With PBEsol on rescaled r2SCAN geometries, we obtain for a freestanding 1.68-nm-thick (10-10)-oriented thin film of palladium silicide (Pd<sub>2</sub>Si) (P-62m) (slab of 21 atomic planes cleaved to leave Pd 0.34 Å above the underlying Si plane on each face, conduction along [0001] at 300 K) (remark: not checked against measurements) a ballistic Landauer conductance per width of 6.82 G₀/nm, an area-normalized ballistic conductance of 0.316 ×10¹⁵ S/m², a conductance per unit cross section relative to bulk in the ballistic limit of 0.662 and a conductivity relative to bulk at the same constant relaxation time of 0.491.
Calculations on an F atom (bonded to 2 Ti of the surface) of reacted NF3 (split into NO (with O from the slab, with no bond to the surface) and 3 × F (on Ti)) on (001)-oriented anatase TiO<sub>2</sub> after surface hydroxylation (4.7 × 10¹⁴ terminal OH groups/cm²) (adsorption density 0.78 nm⁻²) with r2SCAN+rVV10 (remark: the real surface's full reconstruction is left out; other products may be lower) yield a distance from F to the nearest surface Ti atom of 1.90 Å, a largest F(adsorbate)–Ti(surface) bond distance of 2.01 Å and a height relative to the topmost heavy atom of the surface before adsorption of -1.6 Å.
Calculations on the post-reactive complex in the gas-phase reaction of TaH<sub>3</sub>(CH<sub>3</sub>O)<sub>2</sub> with H<sub>2</sub> to give TaH<sub>4</sub>(CH<sub>3</sub>O) and CH<sub>3</sub>OH (multiplicity = 1) with r2SCAN-D4//ωB97X-D3(BJ) (remark: not checked against measurements) yield a 298 K enthalpy referenced to the isolated reactants of 122.1 kJ mol⁻¹.
Calculations on off-center N on the Si site in Rh<sub>2</sub>Si (Pnma) with r²SCAN (remark: not checked against measurements) yield a defect formation energy relative to the lowest-energy N site at the Si-rich limit where a native defect becomes spontaneous of 2.24 eV and a ΔE<sub>f</sub> relative to the most stable N site (midpoint chemical potentials) of 0.14 eV.